triclinic C5H12CuN2O4 in #2 was studied in r2SCAN+rVV10, where its mean electron mass equals 47.00 m_e.

orthorhombic YAuTe2 in #44 was studied in hybrid DFT (HSE06), where its theoretical band gap with spin-orbit coupling equals 0.00 eV.

Within DFT (r2SCAN), cubic U3Ni3Sb4 in #220 is found to have a mean electron mass of 3.20 m_e.

Within r2SCAN+rVV10, rhombohedral Rb3Au3As2 in #166 is found to have a hole mass (in the ab plane) of 1.0 m_e and a hole mass (along c) of 0.50 m_e.

Within r2SCAN+rVV10, CsBeP in P4/nmm is found to have a permittivity at 633 nm (ε1) of 4.9 and a permittivity at 633 nm (ε2) of 1.4.

Within DFT (r2SCAN), Y2ZrFe9 in R-3m is found to have a bulk modulus of 116 GPa.

Within DFT (r2SCAN), orthorhombic LaPt5Sn2 in #71 is found to have a plasma frequency of 3.57 eV, a rms Fermi velocity of 4.10 ×10⁵ m/s, a resistivity times mean free path of 17.8 ×10⁻¹⁶ Ω m², a lowest plasma frequency of 3.51 eV, a highest plasma frequency of 3.60 eV and a resistivity times mean free path along best axis of 16.3 ×10⁻¹⁶ Ω m².

monoclinic CsRbMoS4 in #11 was studied in r2SCAN+rVV10, where its mean electron mass equals 2.80 m_e.

Within r2SCAN with spin–orbit coupling, monoclinic ZrF4·3H2O in #14 is found to have a valence spin splitting of 0.00 meV, a valence spin splitting coefficient α of 0.00 eV Å, a conduction spin splitting of 0.00 meV and a conduction spin splitting coefficient α of 0.00 eV Å.

monoclinic SrHfGe2O7 in #5 was studied in DFT (r2SCAN), where its hydrostatic bulk modulus equals 116 GPa.

Within r2SCAN+rVV10, monoclinic NaEuCl4 in #13 is found to have a net moment of 1.00 μB/atom.

Within hybrid DFT (HSE06), orthorhombic CaV4O10 in #25 is found to have a theoretical least direct gap of 1.70 eV.

hexagonal SrLa5In3 in #189 was studied in DFT (r2SCAN), where its elastic constant (C11) equals 68.9 GPa, its elastic constant (C12) equals 35.1 GPa, its elastic constant (C13) equals 18.1 GPa, its elastic constant (C33) equals 73.7 GPa and its elastic constant (C44) equals 21.1 GPa.

orthorhombic LiCu2O3 in #59 was studied in DFT (r2SCAN), where its absorption of a small sphere in water (400 to 700 nm) equals 20 μm²/μm³ and its absorption of a small sphere in water (700 to 1350 nm) equals 5.4 μm²/μm³.

La2RuZn3 in R-3m was studied in DFT (r2SCAN), where its colour CIELAB (L*) equals 82, its colour CIELAB (a*) equals -1, its colour CIELAB (b*) equals 0.00 and its colour CIELAB (C*) equals 1.

Ac(OH)2Cl in Pnma was studied in DFT (r2SCAN), where its r2SCAN gap without the coupling equals 5.59 eV.